Calculated properties

[DFT (r2SCAN)] La4CoSn8 [Pmm2, No. 25]: volume = 28.4 Å³/atom
[DFT (r2SCAN)] YSc3O6 [Ibca, No. 73]: volume = 12.6 Å³/atom
[r2SCAN, against HSE06's band edges] Pb8Zr5Ti3O24 [Pm, No. 6], Cu-for-Zr substitution (Cu_Zr): defect's deepest level, from the nearer band edge = 1.26 eV, peak of the defect's emission = 0.81 eV, defect's classical barrier to capture = 0.11 eV
[DFT (r2SCAN)] inverse perovskite Ti3InC: net moment = 0.00 μB/atom
[r2SCAN+rVV10] Sc2Co3Al [R-3m, No. 166]: energy of formation = -0.36 eV/atom
[DD-RSH-CAM with spin-orbit coupling] Mg2HgS3 [Fdd2]: calculated excess of the least direct gap over the band gap by DD-RSH-CAM = 0.00 eV
[r2SCAN+rVV10] MnAl15Sb12As4 [R3m]: energy of formation = -0.27 eV/atom
[r2SCAN+rVV10] ThMoSn2 [Pnma, No. 62]: energy of formation = -0.15 eV/atom
[r2SCAN+rVV10] Mg3Al2Se6 [R-3m, No. 166]: shear modulus = 24 GPa, Young's modulus = 61 GPa
[DFT (r2SCAN)] Tm2Co3Si [P6_3/mmc, No. 194]: energy of formation = -0.44 eV/atom
[DFT (r2SCAN)] CoPd7Si8 [P-1, No. 2]: volume = 14.3 Å³/atom
[DFT (r2SCAN)] ordered Cd0.8Zn0.2S [P6_3mc, No. 186]: net moment = 0.00 μB/atom